Relaxed structures from a DFT study of these cases:
- perovskite SrTiO3 with 1 Nd for Sr and 1 Al for Ti in 8 formula units; one quasi-random cell, stress-free
- perovskite NdAlO3; stress-free

They can include metastable forms, forms that only their symmetry keeps from distorting, and reference structures, such as a clean host or a free molecule. Many lattices were held, and may come from another functional. Learned potentials proposed many of the starting structures, and made any amorphous part.

A crystal, started in the perovskite structure (1 Al, 1 Nd, 24 O, 7 Sr and 7 Ti atoms), relaxed in PBEsol with the lattice free:
40
Lattice="7.7185 -0.0022 0.0015 -0.0022 7.7546 0.0149 0.0015 0.0149 7.7558" pbc="T T T"
O 6.01 1.929 0.016
Sr 0.019 3.93 0.048
Sr 3.829 3.93 0.04
Sr 0.017 7.736 0.016
O 3.855 1.845 1.734
Ti 5.786 1.942 1.9
Ti 1.925 1.965 1.914
O 1.987 3.894 1.946
O 5.718 3.889 1.937
O 0.005 5.777 1.892
Al 1.923 5.824 1.936
Ti 5.773 5.813 1.926
O 5.923 0.021 2.034
O 3.844 5.904 2.011
O 1.793 7.753 1.994
O 7.709 1.975 2.223
Sr 3.817 3.9 3.841
Nd 0.055 7.666 3.782
Sr 3.835 7.725 3.832
O 2.124 1.942 3.883
O 5.551 1.998 3.891
Sr 0.012 3.902 3.852
O 1.8 5.89 3.865
O 5.915 5.878 3.89
O 7.704 1.677 5.532
O 3.855 5.633 5.723
O 2.128 0.031 5.804
O 5.552 0.037 5.798
Ti 1.943 1.941 5.793
Ti 5.779 1.915 5.765
O 1.689 3.902 5.804
O 6.016 3.917 5.848
Ti 1.924 5.817 5.834
Ti 5.786 5.801 5.811
O 7.709 6.128 5.837
O 3.842 2.175 6.029
O 1.691 1.96 7.754
O 1.982 5.842 7.762
O 5.723 5.889 7.758
Sr 3.822 7.747 7.758

A crystal, started in the perovskite structure (1 Al, 1 Nd, 24 O, 7 Sr and 7 Ti atoms), relaxed in r2SCAN+rVV10 with the lattice free:
40
Lattice="7.7353 -0.0017 0.0013 -0.0018 7.7625 0.0114 0.0013 0.0114 7.7633" pbc="T T T"
O 5.996 1.931 0.01
Sr 0.018 3.937 0.047
Sr 3.838 3.931 0.035
Sr 0.018 7.744 0.015
O 3.863 1.865 1.755
Ti 5.797 1.947 1.909
Ti 1.933 1.97 1.92
O 1.979 3.901 1.946
O 5.744 3.892 1.935
O 0.008 5.798 1.908
Al 1.927 5.83 1.935
Ti 5.784 5.821 1.927
O 5.915 0.019 2.023
O 3.85 5.896 1.996
O 1.816 7.757 1.987
O 7.725 1.968 2.189
Sr 3.827 3.908 3.846
Nd 0.063 7.682 3.79
Sr 3.843 7.733 3.836
O 2.099 1.936 3.882
O 5.592 1.989 3.889
Sr 0.014 3.909 3.853
O 1.822 5.89 3.863
O 5.906 5.875 3.89
O 7.721 1.701 5.561
O 3.862 5.657 5.743
O 2.102 0.025 5.805
O 5.593 0.029 5.799
Ti 1.946 1.949 5.806
Ti 5.796 1.924 5.78
O 1.719 3.9 5.806
O 6.002 3.913 5.846
Ti 1.932 5.826 5.84
Ti 5.797 5.813 5.817
O 7.725 6.095 5.831
O 3.85 2.148 6.006
O 1.72 1.959 7.757
O 1.973 5.842 7.77
O 5.749 5.883 7.763
Sr 3.831 7.753 7.771

A crystal, started in the perovskite structure (1 Al, 1 Nd, 24 O, 7 Sr and 7 Ti atoms), relaxed in LDA with the lattice free:
40
Lattice="7.6477 -0.0036 0.0033 -0.0037 7.6844 0.0174 0.0033 0.0174 7.6857" pbc="T T T"
O 5.962 1.891 0.009
Sr 3.791 3.899 0.045
Sr 0.016 7.665 0.025
Sr 0.016 3.895 0.055
O 3.821 1.822 1.707
Ti 1.907 1.947 1.906
Ti 5.729 1.928 1.899
O 1.975 3.861 1.93
O 5.659 3.851 1.901
O 0.005 5.718 1.871
Al 1.904 5.772 1.921
Ti 5.719 5.764 1.915
O 5.874 0.018 2.028
O 3.807 5.854 1.998
O 1.773 7.681 1.973
O 7.639 1.963 2.204
O 2.114 1.921 3.844
O 5.499 1.992 3.85
Sr 0.009 3.871 3.821
Sr 3.779 3.871 3.81
O 1.783 5.835 3.831
Nd 0.049 7.603 3.759
Sr 3.798 7.661 3.802
O 5.863 5.802 3.856
O 7.639 1.655 5.475
O 5.502 0.03 5.724
Ti 5.723 1.917 5.734
O 1.669 3.863 5.75
O 3.821 5.57 5.671
O 2.118 0.028 5.751
Ti 1.915 1.933 5.75
O 5.973 3.874 5.809
Ti 1.906 5.773 5.783
Ti 5.729 5.763 5.766
O 7.64 6.074 5.792
O 3.813 2.158 5.978
O 1.673 1.945 7.68
O 1.969 5.787 7.695
O 5.666 5.849 7.689
Sr 3.788 7.683 7.691
